DFT results

PBE run on RbYS2 in R-3m, no. 166, -1% biaxial strain in the (11-20) plane finished: calculated lowest direct bandgap = 2.938 eV
PBEsol run on Pd2Pt3 in R-3m, no. 166 finished: density of electronic states g(E) within roughly 0.2 eV on either side of the Fermi level = 1.914 states/eV per atom
PBE run on InAl3As4 in R3m, +0.8% biaxial strain in the (0001) plane finished: a-axis length = 4.164 angstrom, lattice constant c = 40.38 angstrom, crystallographic density Dx = 4.071 g cm⁻³, mean nearest-neighbour distance = 2.502 angstrom, shortest In–X distance (X in the first shell) = 2.609 angstrom, maximum distance from In to its first-shell neighbors = 2.671 angstrom
LDA run on ordered W0.25Mo0.75S1.5Se0.5 in Cm, no. 8, at 6 GPa (remark: doubtful) finished: electron band mass = 0.44 m_0